First-principles data

Ga2CO(11-20) surface (P3m1), 9.9 Å film
functional: WC
remark: doubtful
electron work function: 4.99 eV

CoNiSi4 (P4/nmm), (100) surface, 7.5 Å film
functional: DFT-PBEsol
electron work function: 5.04 eV

RuIrCo(11-20) surface (P3m1), 5.3 Å film
functional: DFT (LDA)
electron work function: 5.05 eV

indium monotelluride (InTe), neutral vacancy on the In sublattice (V_In) in a sheet, 36-atom cell
functional: r2SCAN+rVV10
electron work function: 5.50 eV